Calculated properties

1. monoclinic HfO2 (space group P21/c), S on O's site next to S on O's site, charge -1, spin 1/2, on the O site with 3 Hf at a mean 2.08 Å and the O site with 3 Hf at a mean 2.08 Å, about C1 symmetry, nucleus: Hf with 7 O at 2.04 to 2.20 Å, 4.02 Å from the atom with the most spin: PBEsol on HSE06 geometries Voronoi spin population of the atom 0.020 electrons
2. Mo (space group Im3̄m), randomly distributed Ga_Mo substitutional defects, N_defects/N_sites = 3.0/100: r²SCAN on PBEsol geometries approximate Mo share of the projected DOS at the Fermi level 99 %, approximate Ga share of the projected DOS at the Fermi level 1 %
3. wurtzite GaN (space group P6₃mc), complex formed by a substitutional Fe impurity at the Ga site and a substitutional Ge impurity at the Ga site, charge 0, spin 2, about C1 symmetry, nucleus: Ga with 4 N at 1.94 to 1.95 Å, 3.22 Å from the atom with the most spin: HSE06 (remark: the isotropic part lacks core polarization) ⁶⁹Ga principal hyperfine coupling constant (smallest in magnitude) 5.38 MHz, gallium-69 hyperfine parameter along the principal axis of second-strongest coupling 6.16 MHz, ⁶⁹Ga principal hyperfine coupling constant (largest in magnitude) 7.45 MHz
4. Ge(100)(2×1) with two H atoms per dimer (one on each Ge), etch step (*Ge)2(*GeH)GeBr + HCl(g) → (*Ge)2GeBrCl + *GeH2 (HCl breaking the Ge-Ge dimer bond), in-plane cell area of 1.28 nm²: rev-vdW-DF2//r²SCAN+rVV10 (remark: r2SCAN+rVV10 missed its lab check on barriers; a lower path may exist) E_a (from the adsorbed state) 1.37 eV, ΔE‡ measured from the separated reactants 1.09 eV, backward barrier 1.01 eV
5. an O vacancy with added N near the interface of amorphous HfO2 on amorphous SiO2, 2.7 Å into the amorphous HfO2 from interface 1: HISS (remark: one site in one model; not checked against measurements) E_bind of N (isolated-atom reference, positive = stable against loss of the atom), same charge +1 with and without the atom 3.91 eV, E_bind of N (isolated-atom reference, positive = stable against loss of the atom), same charge 0 with and without the atom 6.33 eV, N binding energy with E_F at the conduction band edge of a-HfO₂ (free-atom reference, positive = bound) 9.77 eV
6. an O vacancy with added 2 H near the interface of orthorhombic Hf0.5Zr0.5O2(100) on amorphous SiO2, 1.9 Å into the amorphous SiO2 from interface 1: HISS (remark: one site in one model; the passivant doesn't stay bonded at the defect; not checked against measurements) total detachment energy of 2 H to free atoms at unchanged charge state 0 4.34 eV, binding energy (positive if bound) relative to 2 free H atoms (Fermi level at mid-gap of orthorhombic Hf0.5Zr0.5O2) 6.56 eV
7. the aqueous cleavage of the Si-C bond of SiF3-CH2SiH3 (a cluster model of SiC or SiCO) by F⁻ with NH4⁺, 3 further explicit waters, etchant at 1 mol/L, its parts already together, associative path: ωB97M-V/SMD//B3LYP-D4 (remark: this method missed its lab check) Gibbs energy of activation at 25 °C taken as the largest increase from the reactants or any preceding minimum on or off the reaction path 121.4 kJ mol⁻¹, lg(k/s⁻¹) per bond from Eyring theory at 25 °C and c(preassociated etchant) = 1 mol/L -8.5
8. outward diffusion of B at the Cu(100) surface, 1.7 B atoms/nm², from its most stable site 2.15 to 4.3 Å deep to that up to 2.15 Å deep: rev-vdW-DF2 (remark: not checked against measurements; a whole plane shifted sideways, so it may depend on the slab's size) overall classical barrier height (ZPE excluded) 0.61 eV, ZPE correction to the activation energy -0.04 eV, attempt frequency at 300 °C 9.4e+12 s⁻¹